DFT results

| Crystal | Symmetry | Method | Result |
|---|---|---|---|
| TmH₂ | Fm3̄m | DFT-r2SCAN | width of the transparency window above the lowest plasmon 0.50 eV; spectral bandwidth of optical hyperbolicity 0.00 eV; CIE 1976 a,b chroma 29; color coordinate L* 44; CIELAB red–green component -14; b* -26 |
| MgHf2N3 | P-3m1 | DFT-r2SCAN | width of the transparency window above the lowest plasmon 0.00 eV; spectral bandwidth of optical hyperbolicity 0.91 eV; CIE 1976 a,b chroma 21; color coordinate L* 59; CIELAB red–green component 16; b* 14 |
| CaHf2N3 | Pnma | DFT-r2SCAN | width of the transparency window above the lowest plasmon 0.67 eV; spectral bandwidth of optical hyperbolicity 0.00 eV; CIE 1976 a,b chroma 39; color coordinate L* 46; CIELAB red–green component 39; b* 3 |
| K2GeH2 | P-1 | DFT-r2SCAN | width of the transparency window above the lowest plasmon 1.78 eV; spectral bandwidth of optical hyperbolicity 0.00 eV; CIE 1976 a,b chroma 5; color coordinate L* 46; CIELAB red–green component -3; b* 4 |
| Tb₃PSe₂ | Immm | DFT-r2SCAN | width of the transparency window above the lowest plasmon 0.30 eV; spectral bandwidth of optical hyperbolicity 0.00 eV; CIE 1976 a,b chroma 33; color coordinate L* 46; CIELAB red–green component 33; b* -4 |
| Bi₃MgZn₂O₈ | P1̄ | DFT-r2SCAN | width of the transparency window above the lowest plasmon 0.74 eV; spectral bandwidth of optical hyperbolicity 0.18 eV; CIE 1976 a,b chroma 5; color coordinate L* 50; CIELAB red–green component -5; b* 2 |
| LiMg₃Pd₂AgSn₃ | P3m1 | r²SCAN+rVV10 | width of the transparency window above the lowest plasmon 0.00 eV; spectral bandwidth of optical hyperbolicity 0.00 eV; CIE 1976 a,b chroma 46; color coordinate L* 68; CIELAB red–green component 45; b* 6 |
| cubic SrVO₃ | - | DFT-r2SCAN | width of the transparency window above the lowest plasmon 1.36 eV; spectral bandwidth of optical hyperbolicity 0.00 eV; CIE 1976 a,b chroma 17; color coordinate L* 45; CIELAB red–green component 0.00; b* -17 |
| LaCuPO | P4/nmm | r²SCAN+rVV10 | width of the transparency window above the lowest plasmon 0.43 eV; spectral bandwidth of optical hyperbolicity 1.09 eV; CIE 1976 a,b chroma 5; color coordinate L* 59; CIELAB red–green component -4; b* 4 |
| SrCaNi₂H₆ | P4/mmm | DFT-r2SCAN | width of the transparency window above the lowest plasmon 0.09 eV; spectral bandwidth of optical hyperbolicity 0.00 eV; CIE 1976 a,b chroma 17; color coordinate L* 44; CIELAB red–green component -1; b* -17 |
| Y₂Hg₉Ge₄F₂₄ | P3̄ | r²SCAN+D4 | width of the transparency window above the lowest plasmon 0.00 eV; visible light transmission (VLT) at 10 nm film thickness 69 %; spectral bandwidth of optical hyperbolicity 0.52 eV; CIE 1976 a,b chroma 11; color coordinate L* 53; CIELAB red–green component 8 |
| perovskite CaIrO₃ | - | DFT-r2SCAN | width of the transparency window above the lowest plasmon 0.00 eV; spectral bandwidth of optical hyperbolicity 0.00 eV; CIE 1976 a,b chroma 10; color coordinate L* 62; CIELAB red–green component -6; b* -7 |
| MoO2F | P4/mmm | DFT-r2SCAN | width of the transparency window above the lowest plasmon 0.71 eV; spectral bandwidth of optical hyperbolicity 0.91 eV; CIE 1976 a,b chroma 74; color coordinate L* 63; CIELAB red–green component 48; b* 56 |
| Nb₂ON₂F | I4/mmm | DFT-r2SCAN | width of the transparency window above the lowest plasmon 0.00 eV; spectral bandwidth of optical hyperbolicity 0.39 eV; CIE 1976 a,b chroma 15; color coordinate L* 51; CIELAB red–green component -9; b* -12 |
| MgTaN₂ | I4₁/amd | DFT-r2SCAN | width of the transparency window above the lowest plasmon 0.16 eV; spectral bandwidth of optical hyperbolicity 1.25 eV; CIE 1976 a,b chroma 42; color coordinate L* 74; CIELAB red–green component 16; b* 38 |
| Li₁₅MgCu₈Sn₈ | F4̄3m | DFT-r2SCAN | width of the transparency window above the lowest plasmon 0.32 eV; spectral bandwidth of optical hyperbolicity 0.00 eV; CIE 1976 a,b chroma 56; color coordinate L* 49; CIELAB red–green component 50; b* -27 |
| LiTiO2 | Fd-3m | DFT-r2SCAN | width of the transparency window above the lowest plasmon 2.21 eV; CIE 1976 a,b chroma 66; color coordinate L* 47; CIELAB red–green component 54; b* 37; minimum plasma energy over polarizations 1.19 eV |
| Sc2Ti5Ge2N10 | P-3m1 | r²SCAN+rVV10 | width of the transparency window above the lowest plasmon 0.00 eV; spectral bandwidth of optical hyperbolicity 0.05 eV; CIE 1976 a,b chroma 22; color coordinate L* 46; CIELAB red–green component -11; b* -19 |
| NaCaTa₂O₆ | Pmn2₁ | DFT-r2SCAN | width of the transparency window above the lowest plasmon 3.14 eV; spectral bandwidth of optical hyperbolicity 0.00 eV; CIE 1976 a,b chroma 24; color coordinate L* 17; CIELAB red–green component 13; b* -21 |
| B1 ZrN | - | r²SCAN+rVV10 | width of the transparency window above the lowest plasmon 0.32 eV; spectral bandwidth of optical hyperbolicity 0.00 eV; CIE 1976 a,b chroma 8; color coordinate L* 97; CIELAB red–green component -2; b* 8 |
| Ba₂Nb₂O₅ | P4/mmm | DFT-r2SCAN | width of the transparency window above the lowest plasmon 0.79 eV; spectral bandwidth of optical hyperbolicity 0.00 eV; CIE 1976 a,b chroma 45; color coordinate L* 74; CIELAB red–green component -1; b* 45 |
| KNaAu₄ | F4̄3m | DFT-r2SCAN | width of the transparency window above the lowest plasmon 0.00 eV; spectral bandwidth of optical hyperbolicity 0.00 eV; CIE 1976 a,b chroma 25; color coordinate L* 80; CIELAB red–green component 19; b* 17 |
| Li₂IrSb | F4̄3m | r²SCAN+rVV10 | width of the transparency window above the lowest plasmon 0.00 eV; spectral bandwidth of optical hyperbolicity 0.00 eV; CIE 1976 a,b chroma 12; color coordinate L* 74; CIELAB red–green component 1; b* -12 |
| Ge₄Mo₃N₉ | P6̄m2 | DFT-r2SCAN | width of the transparency window above the lowest plasmon 0.28 eV; spectral bandwidth of optical hyperbolicity 0.39 eV; CIE 1976 a,b chroma 5; color coordinate L* 60; CIELAB red–green component -3; b* -4 |